Crystal	System	Theory	Remark	Result
Al–As bond scission in Al(OH)2(H2O)-AsH2, a molecular model of AlAs, via acidic hydrolysis with H3O⁺ in water	microsolvated with 3 more H2O, 1 mol/L etchant, alternative to the lowest pathway located, hydrolysis	ωB97M-V/SMD//B3LYP-D4	this method missed its lab check; the metal has fewer neighbors than in many solids, so may react far more easily than its film; the metal may hold too few waters; ωB97M-V's barriers on metals are below measured ones	Gibbs energy barrier at 25 °C (largest rise from the reactants or any minimum reached first) 51.2 kJ/mol
the aqueous cleavage of the Ge-Si bond of GeH(SiH3)2-SiH3 (a cluster model of SiGe) by water (helped by NH3)	3 further explicit waters, etchant at 1 mol/L, direct path with no adduct	ωB97M-V/C-PCM//B3LYP-D4	this method missed its lab check; ωB97M-V's barriers for Ge and SiGe are far above those from measured etch rates	Gibbs energy barrier at 25 °C (largest rise from the reactants or any minimum reached first) 182.9 kJ/mol; log10 of the Eyring rate per bond in s⁻¹ (25 °C, 1 mol/L of etchant) -19.3
H3PO4-mediated Si–N bond cleavage in the SiF3-N(SiH3)2 cluster model of SiN_x in water	1 extra explicit H2O, 1 M etchant, associative mechanism	ωB97M-V/C-PCM//B3LYP-D4	this method missed its lab check; ωB97M-V's Si-N barriers are far below those from measured etch rates	Gibbs energy barrier at 25 °C (largest rise from the reactants or any minimum reached first) 47.1 kJ/mol; log10 of the Eyring rate per bond in s⁻¹ (25 °C, 1 mol/L of etchant) 4.5
breaking of the Si-O bond in a cluster model of SiO2, SiF3-OSiH3, on reaction with OH⁻ in the aqueous phase	4 additional explicit waters, etchant concentration 1 mol/L, associative mechanism, alternative to the lowest-energy path located	LC-ωPBE-D3(BJ)/SMD//B3LYP-D4	this method missed its lab check; rough, as a constrained structure stands in for a saddle	Gibbs energy barrier at 25 °C (largest rise from the reactants or any minimum reached first) 62.3 kJ/mol
HF2⁻ etching of the Si–As bond of SiF3–AsH2 in water, a cluster representation of arsenic-doped silicon	associative attack at 1 molar etchant, with 3 more water molecules included explicitly	LC-ωPBE-D3(BJ)/SMD//B3LYP-D4	this method missed its lab check; rough, as its top isn't a saddle	Gibbs energy barrier at 25 °C (largest rise from the reactants or any minimum reached first) 34.2 kJ/mol; log10 of the Eyring rate per bond in s⁻¹ (25 °C, 1 mol/L of etchant) 6.8
wet-etch step in which H3PO4 in water breaks the Ga-O bond of the Ga2O3 cluster model GaF2(H2O)-OGa(OH)2(H2O)	3 additional explicit waters, etchant concentration 1 mol L⁻¹, via initial coordination of the entering ligand to the metal, not the lowest route located	LC-ωPBE-D3(BJ)/SMD//B3LYP-D4	this method missed its lab check; the metal has fewer neighbors than in many solids, so may react far more easily than its film; the metal may hold too few waters; ωB97M-V's barriers on metals are below measured ones; forms with a further bridge, which can be much lower, were left out	Gibbs energy barrier at 25 °C (largest rise from the reactants or any minimum reached first) 39.3 kJ/mol
aqueous cleavage of the Ge-O bond of Ge(GeH3)3-OH (a cluster model of germanium) by water	microsolvated by 3 additional waters, in pure water, associative channel	PBE0-D3(BJ)/SMD//B3LYP-D4	this method missed its lab check	Gibbs energy barrier at 25 °C (largest rise from the reactants or any minimum reached first) 107.8 kJ/mol; log10 of the Eyring rate per bond in s⁻¹ (25 °C, in pure water) -6.1
H3PO4-mediated Si–N bond cleavage in the SiF3-NHSiH3 cluster model of SiN_x in water	1 extra explicit H2O, 1 M etchant, associative mechanism	r2SCAN-D4/SMD//B3LYP-D4	this method missed its lab check; ωB97M-V's Si-N barriers are far below those from measured etch rates	Gibbs energy barrier at 25 °C (largest rise from the reactants or any minimum reached first) 47.6 kJ/mol; log10 of the Eyring rate per bond in s⁻¹ (25 °C, 1 mol/L of etchant) 4.4
cleavage of the Ti-N bond by aqueous F⁻ in the Ti(OH)3-NHTi(OH)3 cluster model of an oxidized Ti nitride surface	3 additional explicit water molecules, 1 M etchant, pathway in which the metal first binds the incoming group	ωB97M-V/C-PCM//B3LYP-D4	this method missed its lab check; the metal has fewer neighbors than in many solids, so may react far more easily than its film; the metal may hold too few waters; ωB97M-V's barriers on metals are below measured ones; forms with a further bridge, which can be much lower, were left out	Gibbs energy barrier at 25 °C (largest rise from the reactants or any minimum reached first) 23.7 kJ/mol; log10 of the Eyring rate per bond in s⁻¹ (25 °C, 1 mol/L of etchant) 8.6
the aqueous cleavage of the Zn-O bond of Zn(OH)(H2O)2-OSn(OH)3 (a cluster model of an oxide of In, Ga, Zn or Sn, such as IGZO or ITO) by H2O2 (keeping its O-O bond)	3 further explicit waters, etchant at 1 mol/L, a path on which the metal first binds the new group	ωB97M-V/SMD//B3LYP-D4	this method missed its lab check; the metal has fewer neighbors than in many solids, so may react far more easily than its film; the metal may hold too few waters; ωB97M-V's barriers on metals are below measured ones; forms with a further bridge, which can be much lower, were left out	Gibbs energy barrier at 25 °C (largest rise from the reactants or any minimum reached first) 35.7 kJ/mol; log10 of the Eyring rate per bond in s⁻¹ (25 °C, 1 mol/L of etchant) 6.5
aqueous cleavage of the Zn-O bond of Zn(OH)(H2O)2-OZn(OH)(H2O)2 (a cluster model of an oxide of In, Ga, Zn or Sn, such as IGZO or ITO) by Cl⁻	3 additional explicit water molecules, 1 M etchant, pathway in which the metal first binds the incoming group	ωB97M-V/C-PCM//B3LYP-D4	this method missed its lab check; the metal has fewer neighbors than in many solids, so may react far more easily than its film; the metal may hold too few waters; ωB97M-V's barriers on metals are below measured ones; forms with a further bridge, which can be much lower, were left out	Gibbs energy barrier at 25 °C (largest rise from the reactants or any minimum reached first) 41.1 kJ/mol; log10 of the Eyring rate per bond in s⁻¹ (25 °C, 1 mol/L of etchant) 5.6
wet-etch step in which HF in water breaks the Si-Ge bond of the SiGe cluster model Si(OH)3-Ge(GeH3)3	associative attack at 1 molar etchant, with 3 more water molecules included explicitly	r2SCAN-D4/SMD//B3LYP-D4	this method missed its lab check; ωB97M-V's barriers for Ge and SiGe are far above those from measured etch rates	Gibbs energy barrier at 25 °C (largest rise from the reactants or any minimum reached first) 42.8 kJ/mol; log10 of the Eyring rate per bond in s⁻¹ (25 °C, 1 mol/L of etchant) 5.3
the aqueous cleavage of the Zr-O bond of Zr(OH)3-OZr(OH)3 (a cluster model of ZrO2) by oxalic acid	3 further explicit waters, etchant at 1 mol/L, a second alternative to the lowest path found, a path on which the metal first binds the new group	ωB97M-V/SMD//B3LYP-D4	this method missed its lab check; the vibrations don't confirm a saddle; the metal has fewer neighbors than in many solids, so may react far more easily than its film; the metal may hold too few waters; ωB97M-V's barriers on metals are below measured ones; forms with a further bridge, which can be much lower, were left out	Gibbs energy barrier at 25 °C (largest rise from the reactants or any minimum reached first) 54.0 kJ/mol
the aqueous cleavage of the Ga-O bond of Ga(OH)2(H2O)-OZn(OH)(H2O)2 (a cluster model of an oxide of In, Ga, Zn or Sn, such as IGZO or ITO) by HCl	3 further explicit waters, etchant at 1 mol/L, its parts already together, an alternative to the lowest path found, a path on which the metal first binds the new group	r2SCAN-D4/SMD//B3LYP-D4	this method missed its lab check; the metal has fewer neighbors than in many solids, so may react far more easily than its film; the metal may hold too few waters; ωB97M-V's barriers on metals are below measured ones; forms with a further bridge, which can be much lower, were left out	Gibbs energy barrier at 25 °C (largest rise from the reactants or any minimum reached first) 49.6 kJ/mol
the aqueous cleavage of the Si-N bond of SiF2-NH in the ring SiF2NH(SiH2NH) (a cluster model of silicon nitride) by HF2⁻	3 further explicit waters, etchant at 1 mol/L, associative path	ωB97M-V/SMD//B3LYP-D4	this method missed its lab check; rough, as its top isn't a saddle; ωB97M-V's Si-N barriers are far below those from measured etch rates	Gibbs energy barrier at 25 °C (largest rise from the reactants or any minimum reached first) 26.5 kJ/mol; log10 of the Eyring rate per bond in s⁻¹ (25 °C, 1 mol/L of etchant) 8.2
Ge–Si bond oxidation by peracetic acid in water (Ge(SiH3)(OH)F–SiH3 cluster model of SiGe)	3 additional explicit waters, etchant concentration 1 mol L⁻¹, via a stepwise oxidation mechanism, not the lowest route located	LC-ωPBE-D3(BJ)/SMD//B3LYP-D4	this method missed its lab check; ωB97M-V's barriers for Ge and SiGe are far above those from measured etch rates	Gibbs energy barrier at 25 °C (largest rise from the reactants or any minimum reached first) 82.9 kJ/mol
Sn silicate Sn-O scission by HF with H3O⁺ (aqueous, cluster model SnF3-OSi(OH)3)	explicit solvation by 3 extra waters, 1 molar etchant in preassociated form, bond from metal to entering group formed first	ωB97M-V/C-PCM//B3LYP-D4	this method missed its lab check; the metal has fewer neighbors than in many solids, so may react far more easily than its film; the metal may hold too few waters; ωB97M-V's barriers on metals are below measured ones; forms with a further bridge, which can be much lower, were left out	Gibbs energy barrier at 25 °C (largest rise from the reactants or any minimum reached first) 30.0 kJ/mol; log10 of the Eyring rate per bond in s⁻¹ (25 °C, 1 mol/L of preassociated etchant) 7.5
the aqueous cleavage of the Zn-O bond of Zn(OH)(H2O)2-OIn(OH)2(H2O) (a cluster model of an oxide of In, Ga, Zn or Sn, such as IGZO or ITO) by acid hydrolysis with H3O⁺	3 further explicit waters, etchant at 1 mol/L, hydrolysis	ωB97M-V/SMD//B3LYP-D4	this method missed its lab check; the metal has fewer neighbors than in many solids, so may react far more easily than its film; the metal may hold too few waters; ωB97M-V's barriers on metals are below measured ones; forms with a further bridge, which can be much lower, were left out	Gibbs energy barrier at 25 °C (largest rise from the reactants or any minimum reached first) 27.9 kJ/mol; log10 of the Eyring rate per bond in s⁻¹ (25 °C, 1 mol/L of etchant) 7.9
aqueous cleavage of the Ge-Ge bond of GeH(GeH3)(OH)-GeH3 (a cluster model of germanium) by HF with H3O⁺	direct mechanism without adduct formation, not the lowest-energy route found, 3 extra explicit waters, 1 mol L⁻¹ pre-associated etchant	ωB97M-V/SMD//B3LYP-D4	this method missed its lab check; the vibrations don't confirm a saddle; ωB97M-V's barriers for Ge and SiGe are far above those from measured etch rates	Gibbs energy barrier at 25 °C (largest rise from the reactants or any minimum reached first) 151.0 kJ/mol
oxidation of the Si–C bond in Si(OSiH3)(OH)2-CH3 (a cluster model of a low-k organosilicate dielectric) by aqueous H2O2	1 M etchant, +3 explicit H2O, multi-step oxidation	LC-ωPBE-D3(BJ)/SMD//B3LYP-D4	this method missed its lab check	Gibbs energy barrier at 25 °C (largest rise from the reactants or any minimum reached first) 195.7 kJ/mol; log10 of the Eyring rate per bond in s⁻¹ (25 °C, 1 mol/L of etchant) -21.5
breaking of the In-O bond in a cluster model of In2O3, In(OH)2(H2O)-OIn(OH)2(H2O), on reaction with OH⁻ in the aqueous phase	hydrolysis reaction, 3 additional explicit waters, etchant concentration 1 mol/L	r2SCAN-D4/SMD//B3LYP-D4	this method missed its lab check; the metal has fewer neighbors than in many solids, so may react far more easily than its film; the metal may hold too few waters; ωB97M-V's barriers on metals are below measured ones; forms with a further bridge, which can be much lower, were left out	Gibbs energy barrier at 25 °C (largest rise from the reactants or any minimum reached first) 31.3 kJ/mol; log10 of the Eyring rate per bond in s⁻¹ (25 °C, 1 mol/L of etchant) 7.3
Si-Br bond breaking on halogen-etched silicon with H2O as the attacking species (Si(SiH3)3-Br cluster, aq.)	microsolvated by 4 additional waters, in pure water, associative channel	ωB97M-V/C-PCM//B3LYP-D4	this method missed its lab check; rough, as its top isn't a saddle	Gibbs energy barrier at 25 °C (largest rise from the reactants or any minimum reached first) 43.1 kJ/mol; log10 of the Eyring rate per bond in s⁻¹ (25 °C, in pure water) 5.2
Ge–O bond scission in Ge(SiH3)3-OH, a molecular model of SiGe, via acidic hydrolysis with H3O⁺ in water	associative attack at 1 molar etchant, with 3 more water molecules included explicitly	ωB97M-V/C-PCM//B3LYP-D4	this method missed its lab check	Gibbs energy barrier at 25 °C (largest rise from the reactants or any minimum reached first) 34.9 kJ/mol; log10 of the Eyring rate per bond in s⁻¹ (25 °C, 1 mol/L of etchant) 6.7
Zr-O bond-breaking step in wet etching of ZrO2 (modeled by the Zr(OH)3-OZr(OH)3 cluster) by liquid water	hydrolysis pathway, in pure water, 4 extra water molecules treated explicitly	r2SCAN-D4/SMD//B3LYP-D4	this method missed its lab check; the metal has fewer neighbors than in many solids, so may react far more easily than its film; the metal may hold too few waters; ωB97M-V's barriers on metals are below measured ones; forms with a further bridge, which can be much lower, were left out	Gibbs energy barrier at 25 °C (largest rise from the reactants or any minimum reached first) 45.4 kJ/mol; log10 of the Eyring rate per bond in s⁻¹ (25 °C, in pure water) 4.8
Si–O bond cleavage in the gallium silicate cluster model SiF3–OGa(OH)2(H2O) by F⁻ in aqueous solution	associative attack at 1 molar etchant, with 3 more water molecules included explicitly	r2SCAN-D4/SMD//B3LYP-D4	this method missed its lab check; the metal has fewer neighbors than in many solids, so may react far more easily than its film; the metal may hold too few waters; forms with a further bridge, which can be much lower, were left out	Gibbs energy barrier at 25 °C (largest rise from the reactants or any minimum reached first) 29.6 kJ/mol; log10 of the Eyring rate per bond in s⁻¹ (25 °C, 1 mol/L of etchant) 7.6
the aqueous cleavage of the In-Sb bond of In(OH)2(H2O)-SbH2 (a cluster model of InSb) by water	3 further explicit waters, in pure water, hydrolysis	ωB97M-V/C-PCM//B3LYP-D4	this method missed its lab check; B3LYP-D4 and ωB97M-V disagree, so the saddle may be misplaced; the metal has fewer neighbors than in many solids, so may react far more easily than its film; the metal may hold too few waters; ωB97M-V's barriers on metals are below measured ones	Gibbs energy barrier at 25 °C (largest rise from the reactants or any minimum reached first) 119.8 kJ/mol; log10 of the Eyring rate per bond in s⁻¹ (25 °C, in pure water) -8.2
rupture of the Si–N bond of Si(NHSiH3)2(NH2)-NH2 (a molecular model of silicon nitride) by the OH⁻ anion together with the N(CH3)4⁺ cation in water	associative reaction path, 1 M etchant as a preformed complex, 3 added explicit waters	LC-ωPBE-D3(BJ)/SMD//B3LYP-D4	this method missed its lab check; ωB97M-V's Si-N barriers are far below those from measured etch rates	Gibbs energy barrier at 25 °C (largest rise from the reactants or any minimum reached first) 51.6 kJ/mol; log10 of the Eyring rate per bond in s⁻¹ (25 °C, 1 mol/L of preassociated etchant) 3.7
the aqueous cleavage of the Ga-N bond of GaF2(H2O)-NHGa(OH)2(H2O) (a cluster model of GaN) by H3PO4	3 further explicit waters, etchant at 1 mol/L, a path on which the metal first binds the new group	r2SCAN-D4/SMD//B3LYP-D4	this method missed its lab check; the metal has fewer neighbors than in many solids, so may react far more easily than its film; the metal may hold too few waters; ωB97M-V's barriers on metals are below measured ones; forms with a further bridge, which can be much lower, were left out	Gibbs energy barrier at 25 °C (largest rise from the reactants or any minimum reached first) 65.7 kJ/mol; log10 of the Eyring rate per bond in s⁻¹ (25 °C, 1 mol/L of etchant) 1.3
aqueous cleavage of the Si-O bond of SiF-O at a corner of the cube Si8O12, whose other corners bear H (a cluster model of SiO2) by F⁻	associative attack at 1 molar etchant, with 3 more water molecules included explicitly	PBE0-D3(BJ)/SMD//B3LYP-D4	this method missed its lab check	Gibbs energy barrier at 25 °C (largest rise from the reactants or any minimum reached first) 71.4 kJ/mol; log10 of the Eyring rate per bond in s⁻¹ (25 °C, 1 mol/L of etchant) 0.3
breaking of the Zr-O bond in a cluster model of ZrO2, Zr(OH)3-OZr(OH)3, on reaction with OH⁻ in the aqueous phase	1 extra explicit H2O, etchant concentration 1 mol/L, hydrolytic mechanism	LC-ωPBE-D3(BJ)/SMD//B3LYP-D4	this method missed its lab check; the metal has fewer neighbors than in many solids, so may react far more easily than its film; the metal may hold too few waters; with so few waters the barrier may be far off; ωB97M-V's barriers on metals are below measured ones; forms with a further bridge, which can be much lower, were left out	Gibbs energy barrier at 25 °C (largest rise from the reactants or any minimum reached first) 55.5 kJ/mol; log10 of the Eyring rate per bond in s⁻¹ (25 °C, 1 mol/L of etchant) 3.1
the aqueous cleavage of the Sn-O bond of Sn(OH)3-OZn(OH)(H2O)2 (a cluster model of an oxide of In, Ga, Zn or Sn, such as IGZO or ITO) by oxalic acid	3 further explicit waters, etchant at 1 mol/L, an alternative to the lowest path found, a path on which the metal first binds the new group	LC-ωPBE-D3(BJ)/SMD//B3LYP-D4	this method missed its lab check; the metal has fewer neighbors than in many solids, so may react far more easily than its film; the metal may hold too few waters; ωB97M-V's barriers on metals are below measured ones; forms with a further bridge, which can be much lower, were left out	Gibbs energy barrier at 25 °C (largest rise from the reactants or any minimum reached first) 47.4 kJ/mol
the aqueous cleavage of the Si-C bond of Si(OSiH3)(OH)2-CH3 (a cluster model of a low-k organosilicate) by OH⁻ with N(CH3)4⁺	3 further explicit waters, etchant at 1 mol/L, its parts already together, associative path	ωB97M-V/SMD//B3LYP-D4	this method missed its lab check; B3LYP-D4 and ωB97M-V disagree, so the saddle may be misplaced	Gibbs energy barrier at 25 °C (largest rise from the reactants or any minimum reached first) 131.2 kJ/mol; log10 of the Eyring rate per bond in s⁻¹ (25 °C, 1 mol/L of preassociated etchant) -10.2